First-principles data

GeTiO$_3$ in Amm2 by PBE0 => theoretical smallest direct gap 4.099 eV